First-principles data

| Formula | Space group | Method | Remark | Highest optical phonon frequency at Γ [1/cm] |
|---|---|---|---|---|
| FrK2Ag3Sb2 | No. 166 | r2SCAN | without LO-TO splitting | 199 |
| Mg2SrUO6 | R-3 | r2SCAN | without LO-TO splitting | 744 |
| RaSr2Hg6As6 | No. 162 | PBEsol | without LO-TO splitting | 190 |
| Pt7Ni5 | No. 25 | PET-OMat-S (machine-learned potential) | without LO-TO splitting | 249 |
| Ca2LaAuSe4 | Cmmm | PET-OMAD-S (machine-learned potential) | without LO-TO splitting | 238 |
| Pb3Cd3SeTe5 | No. 8 | MACE-MPA-0 (machine-learned potential) | without LO-TO splitting | 149 |
| RhAl5Ir3 | No. 44 | MACE-MPA-0 (machine-learned potential) | without LO-TO splitting | 353 |
| FeCo10Ni | No. 25 | PBEsol | without LO-TO splitting | 309 |